Simulation summary

LAK on r2SCAN geometries predicts that an O atom (bonded to 2 In and 2 Ga; 2.54 Å from the defect) at an O vacancy (charge +2; the missing O was bonded to 1 In, 1 Ga and 1 Zn; nearest metals Ga at 2.3 Å, In at 2.5 Å, Zn at 2.7 Å, Ga at 2.7 Å and Ga at 3.2 Å) in am-InGaZnO₄ (remark: such values missed their lab check; a learned potential made the glass) has a C_Q (e²qQ/h) of ¹⁷O of 4.12 MHz.